DFT results

Crystal & Space group & System & Method & Remark & Result & observed \\
\hline
BaY3Ru & - & (001) thin film, roughly 13 angstroms thick, using the ordered phase's crystallographic axes, outermost barium atoms replaced by strontium & DFT (PBEsol) & - & average nearest-neighbor distance 2.900 angstrom; thickness t measured between outermost atomic centres 11.25 angstrom; substituent–host NN distance in the slab 3.861 angstrom & - \\
Li2VF6 & P4_2/mnm, #136 & Zn-on-Li substitution, 1/8 substitution & PBE0 & - & calculated E_gap (HOMO-LUMO) 0.465 eV; net spin magnetisation per cell 5 Bohr magnetons; maximum atom-resolved spin moment 1.345 Bohr magnetons & - \\
Mg2Sc3Cu (110) surface & P4/mmm, #123 & film 6.9 angstroms in thickness & DFT-LDA & - & E_vac − EF 3.53 eV & - \\
La3NTe3 & C2/m, #12 & P-on-N substitution, 1/4 substitution & r2SCAN meta-GGA & doubtful & energy of substitution 2.08 eV & - \\
KGaPo2 (101) surface & I4/mcm, #140 & film 8.2 angstroms in thickness & HSE06 hybrid DFT & - & ionization potential (IP) 4.90 eV & - \\
MgTi5 & P-6m2 & (11-20) surface, 7.3 Å film & DFT-LDA & - & DOS within ~0.2 eV of EF 1.343 states/eV per atom & - \\
tetragonal rutile tin dioxide & - & - & r2SCAN0 & - & calculated band gap Eg 4.12 eV & band gap = 3.6 eV (n-type) \\
Pd2Zn5 & P4/mbm, #127 & - & r2SCAN meta-GGA & - & DOS within ~0.4 eV of EF 0.344 states/eV per atom & - \\